Compound  System  Method  Remark  Relaxation of the top interlayer spacing (negative if it contracts) [%]
Zr-terminated CrB-type ZrAl(010) with a flat, clean surface  cut with its top layer 0.96 Å above the next (Al) layer, primitive surface cell  DFT (r2SCAN)  -  -20.4
Si-terminated fluorite NiSi2(111) with a flat, clean surface  cut with its top layer 0.78 Å above the next (Ni) layer, 151 Å² surface cell  DFT (r2SCAN)  -  -9.3
Al-terminated θ-CuAl2(100) with a flat, clean surface  terminated with the top layer 1.09 Å above the next ((Al)) layer, (1×1) surface cell  DFT (r2SCAN)  the bare face reconstructs in a wider cell  -23.6
Y-terminated D019 Al3Y(10-10) with a flat, clean surface  terminated with the top layer 0.24 Å above the next ((Al)) layer, (1×1) surface cell  DFT (r2SCAN)  -  -76.7
Al-terminated P21/m AuAl(001) with a flat, clean surface  cut with its top layer 1.02 Å above the next (Au) layer, primitive surface cell, cell with β = 92°  DFT (r2SCAN)  -  -9.2
Al/Sc-terminated L12 Al3Sc(110) with a flat, clean surface  smallest surface unit cell  DFT (r2SCAN)  -  -4.0
Al/Pd-terminated B20 PdAl(100) with a flat, clean surface  cut with its top layer 0.96 Å above the next (Al/Pd) layer, primitive surface cell  DFT (r2SCAN)  -  -21.0
NiSi (MnP-type) (010) plane, no roughness or adsorbates  periodic surface cell of 114 Å²  DFT (r2SCAN)  -  -6.1
Si-term. B20-CoSi(201), clean flat surface  terminated with the top layer 0.37 Å above the next ((Si)) layer, (1×1) surface cell  DFT (r2SCAN)  -  -37.8